Simulation summary

[r2SCAN] tetragonal MnPd5Al2 in I4/mmm: modulus of rigidity (G) = 59.1 GPa, elastic modulus = 158 GPa, Poisson's ratio ν = 0.34, mass per unit volume = 9.16 g cm⁻³, bulk modulus under hydrostatic loading = 160 GPa, elastic anisotropy (universal index) = 1.1
[r2SCAN] Rh3IrB3 in R-3 (remark: metallic, and in good metals electrons carry most of the heat): bulk-to-shear modulus ratio = 3.45, longitudinal wave speed cL = 5.44 km/s, speed of sound (transverse waves) = 2.49 km/s, average sound velocity = 2.80 km/s, Debye temperature = 375 K, κ_min = 1.2 W/m·K
[r²SCAN+U] LiNpBr5 in C2/c: Np 6d electron count per atom (filled states) = 2.2, Np 5f electron count per atom (filled states) = 3.8, centroid of the occupied Np 5f PDOS (E_VBM = 0) = -1.06 eV, Br 4p electron count per atom (filled states) = 5.3, centroid of the occupied Br 4p PDOS (E_VBM = 0) = -1.23 eV
[r2SCAN] monoclinic Ca2ScHfAs4 in P2/m: modulus of rigidity (G) = 40.5 GPa, elastic modulus = 103 GPa, Poisson's ratio ν = 0.26, mass per unit volume = 5.44 g cm⁻³, bulk modulus under hydrostatic loading = 72.7 GPa, elastic anisotropy (universal index) = 1.1
[r²SCAN+rVV10 shifted to the HSE06 gap] tetragonal AgCuInGaTe4 in I-4: refractive index n (λ → ∞) = 3.12, high-frequency dielectric constant = 9.76, real refractive index (589 nm) = 3.88, birefringence in the long-wavelength limit = 0.035, birefringence Δn at 589 nm = 0.019, photon energy hν at the 1 per micron onset of direct absorption = 1.18 eV
[r2SCAN] SrPtGa6 in P4/mmm: color coordinate L* = 79, a* (CIELAB colour) = 1, CIELAB b* = 0.00, metric chroma C*ab = 1
[r2SCAN] cubic YCu6O8Cl in Fm-3m: mean Cu spin moment together with the spin it induces in its surroundings = 0.58 μ_B
[r²SCAN+rVV10 shifted to the HSE06 gap] monoclinic RbCuIrCl6 in C2: refractive index n (λ → ∞) = 1.97, high-frequency dielectric constant = 3.87, real refractive index (589 nm) = 2.69, birefringence in the long-wavelength limit = 0.273, birefringence Δn at 589 nm = 1.498, photon energy hν at the 1 per micron onset of direct absorption = 1.81 eV